DFT results

## ordered Mg0.75Zn0.25O (space group Pmmm)
r2SCANh results
computed band-gap energy: 4.70 eV